Computed values

Q: What does LAK on r²SCAN geometries give for an In atom (bonded to 5 O at 2.10 to 2.25 Å) in amorphous In-Ga-Zn-O (In:Ga:Zn = 5:1:6) (no defects, quench #2) (remark: such values missed their lab check, which had only other elements; a learned potential made the glass; the sign means little, as η is near 1)?
A: The indium-115 quadrupolar coupling C_Q is -215 MHz.

Task: estimate the GGA-PBEsol result for the band of the Si-H stretch of SiH bonded to three C (the higher in wavenumber of 2 such; 2 modes per cell) at the reacting site after the step Si-H* + HfCl4 → Si-HfCl3* + HCl on 4H-SiC(0001) slab with one H adsorbed on every first-layer Si atom (1.0 nm² surface cell) (remark: not checked against measurements; the product may have lower forms; rough, from few k-points).
Answer: IR band intensity per simulation cell (sum over both field directions parallel to the surface) 0.7 km/mol

Task: estimate the scalar-relativistic MP2 result for the isolated neutral Na–Sb diatomic system (lowest unrestricted SCF solution located) (remark: unlike r2SCAN's).
Answer: N↑ − N↓ at 0.3 Å separation 0.00 and N↑ − N↓ at 1.6 Å separation 0.00

Q: What does LDA on r²SCAN geometries give for the anti-phase boundary on the (110) plane in SeZn in F-43m (after in-plane rigid-body translation from the ideal structure, hole concentration 10×10²⁰ cm⁻³) (remark: not checked against measurements)?
A: The planar fault energy is 1561 mJ/m².